{"compound": "SrSbAsO6", "space_group": "P312", "method": "SevenNet-l3i5 (machine-learned potential)", "average volume per atom [Å3/atom]": 14}
{"compound": "BiPb2I", "space_group": "R-3m", "method": "DFT-LDA", "average volume per atom [Å3/atom]": 34}
{"compound": "FeY2O4", "space_group": "I4/mmm", "system": "at 2 GPa", "method": "GGA-PBEsol", "remark": "doubtful", "average volume per atom [Å3/atom]": 11}
{"compound": "Sn3Pb4S6Se", "space_group": "Cm", "system": "-1% uniaxial strain along [010]", "method": "GGA-PBEsol", "average volume per atom [Å3/atom]": 25}